DFT results

ZnMgO₂ [No. 26], point defect Ir_Zn, alloy with ordered site occupancies by HSE06 => emission width at 300 K (electron capture at charge +2) 0.73 eV
zircon (ZrSiO₄), point defect Ptᵢ by HSE06 (remark: a lower state may be missing; a charge may not be stable; this method missed its lab check on levels) => emission width at 300 K (electron capture at charge +1) 0.81 eV
Al7BN8 [Cm], interstitial Ni, an ordered alloy by HSE06 (remark: a lower state may be missing; this method missed its lab check on levels) => emission width at 300 K (electron capture at charge +1) 0.68 eV
HfZrO₄ (HZO) [No. 4], point defect Ag_Hf, alloy with ordered site occupancies by HSE06 => emission width at 300 K (electron capture at charge -2) 0.66 eV
cristobalite-like germanium diselenide [No. 122], point defect Feᵢ by HSE06 (remark: a lower state may be missing; this method missed its lab check on levels) => emission width at 300 K (electron capture at charge +2) 0.23 eV
Al₇ScN₈ [No. 8], point defect Li_Al, ordered-alloy cell, site 2a, N coordination number 4, mean interatomic distance to these N atoms 1.91 Å by DD-RSH-CAM (remark: a lower state may be missing) => emission width at 300 K (electron capture at charge -1) 0.60 eV
CdMg₃Te₄ [No. 215], point defect Wᵢ, alloy with ordered site occupancies by HSE06 (remark: a lower state may be missing; a charge may not be stable; this method missed its lab check on levels) => emission width at 300 K (hole capture at charge +1) 0.28 eV
magnesium aluminate spinel [No. 227], point defect Sb_Mg by HSE06 => emission width at 300 K (electron capture at charge +2) 0.83 eV